According to OFR2, CdSe$_{2}$ [Fm$\bar{3}$m] has an average volume per atom of 24.0 Å^3/atom.
According to PBEsol, ZrPt6Cu [P4/mmm] (at 8 GPa) has an average volume per atom of 14.6 Å^3/atom.
According to PBEsol, LaFeIrSi$_{2}$ [F222] (F222 order) has an average volume per atom of 16.5 Å^3/atom.
At the PBEsol level, Hf$_{5}$Zn$_{4}$Al [P4/mmm] shows an average volume per atom of 17.5 Å^3/atom.